At the r2SCAN level, Cd2Sn2PAs3 in C2 shows a heat of formation of -0.20 eV atom⁻¹.

According to vdW-DF3-opt2, I$_2$Pb$_2$Te in #166 has a heat of formation of -0.72 eV atom⁻¹.